Simulation summary

GGA-PBEsol run on HgGa4As4S (Cm), neutral Ga vacancy (V_Ga) (site 3 of 4), 30-atom supercell, referenced to the pure elements finished: defect formation energy = 3.24 eV